First-principles data

PdNi6Sn4 (P3m1)
functional: MACE-MPA-0 (machine-learned potential)
remark: without LO-TO splitting
highest zone-center phonon frequency: 242 cm⁻¹

PbNa2SiSe4 (I-42m)
functional: PET-OMat-S (machine-learned potential)
remark: without LO-TO splitting
highest zone-center phonon frequency: 390 cm⁻¹